DFT results

r²SCAN gives C_Ge in alpha-germanium (1 of 32 replaced) (remark: doubtful: it includes the strain energy of another functional's geometry) a substitution energy of 2.2 eV.